α-Al2O3 in R-3c, C on Al's site next to Ca on Al's site, charge +1, spin 1/2, about C1 symmetry, nucleus: O with 2 Al at 1.80 to 1.83 Å and 1 Ca at 2.08 Å, with the most spin / HSE06 (remark: a lower, rearranged state exists) / atomic p spin population ρp (PAW sphere) 0.556 electrons
monoclinic hafnia, Y–In defect pair (YHf–InHf), charge -1, spin 1/2, about C1 symmetry, nucleus: O with 2 Hf at 2.10 to 2.13 Å and 1 In at 2.50 Å, with the most spin / HSE06 (remark: this charge is never the stable one) / atomic p spin population ρp (PAW sphere) 0.646 electrons